| Compound | Symmetry | System | Theory | Result |
|---|---|---|---|---|
| rutile molybdenum dioxide(100) surface | P4<sub>2</sub>/mnm | 11.5 Å thick film | PBEsol | density of states within about 0.2 eV of the Fermi energy 0.724 states/eV per atom; spin polarization near the Fermi level 8.28 %; largest local spin magnetic moment μ<sub>spin</sub> 0.698 μB |
| MoTiSi<sub>4</sub> | F222 | - | PBE | density of states within about 0.2 eV of the Fermi energy 0.360 states/eV per atom |
| dinickel boride(100) surface | I4/mcm | 7.4 Å thick film | PBEsol | density of states within about 0.2 eV of the Fermi energy 0.707 states/eV per atom |
| NiPdGeSi(100) surface | Pmn2<sub>1</sub> | 3.5 Å thick film | PBE | density of states within about 0.2 eV of the Fermi energy 0.513 states/eV per atom |